Computed values

crystal  symmetry  system  method  remark  hole eff. mass (directional harmonic avg.) [m0]
rhombohedral Mg₂SnGeO₆  R3  -  DFT-PBE  -  2.078
triclinic Ga₂Ge₄O₁₁  P1̄  -  r2SCAN+D3(BJ)  doubtful  4.166
tetragonal SbAlO₃  P4mm  P = 0.5 GPa  rev-vdW-DF2  -  0.444
monoclinic Ta₂NbVO₁₀  Pm  +2% (100) biaxial strain  DFT-PBE  doubtful  2.888
MgCd3S4  Pm  on the lattice of MgZn3S4  DFT-PBEsol  -  0.508
monoclinic Mg₃ZnCd₂S₃Se₃  Cm  -  DFT-PBE  -  0.414
monoclinic AuInBr₄  C2/m  -  PBE+D3(BJ)  doubtful  1.549
rhombohedral TiSi₄C₅  R3m  P = 2 GPa  DFT-r2SCAN  -  0.694